First-principles data

Formula, Space group, System, Theory, Remark, Classical capture barrier from the configuration-coordinate curves (hole capture at charge +3) [eV], Marcus capture barrier (hole capture at charge +3) [eV]
monoclinic hafnium oxide, No. 14, "Se substitutional on O, 3-fold Hf-coordinated O site, mean distance 2.08 Å, total magnetic moment 0 μB for q = +4 and 1 μB for q = +3, metastable configuration for q = +4", r2SCAN meta-GGA, "it has rearranged away from the named sites; one charge is never the lowest (negative U); the host also self-traps holes; such barriers missed their lab check, and real ones can be far lower", 0.11, 0.08